Simulation summary

* SiH$_{3}$N(C(CH$_{3}$)(NCH$_{3}$))(CH$_{3}$)* → Me-amd* + SiH$_{3}$* on the Si-terminated CoSi$_{2}$(111) surface, Me-amd: N,N'-dimethylacetamidinate: r²SCAN+rVV10//rev-vdW-DF2 (remark: the same calculation in rev-vdW-DF2 missed its lab check) E$_{a}$ from the adsorbed reactant 0.66 eV, energy of the activated complex relative to the reactant in the gas phase -0.59 eV